{"formula": "Pt2AuGa4", "sg": "C2/m, No. 12", "xc": "r2SCAN", "remark": "metallic, and in good metals electrons carry most of the heat", "K/G": 5.20, "longitudinal wave velocity [km/s]": 3.66, "transverse acoustic velocity [km/s]": 1.43, "average elastic wave velocity vm [km/s]": 1.62, "Debye temperature [K]": 185, "minimal lattice thermal conductivity (k_min) [W m⁻¹ K⁻¹]": 0.54}
{"formula": "Hf3Mn2Ga", "sg": "P4/mmm", "xc": "r2SCAN", "mean Bader atomic volume of hafnium [Å³]": 14.7, "mean Bader atomic volume of manganese [Å³]": 17.4, "mean Bader atomic volume of gallium [Å³]": 19.9}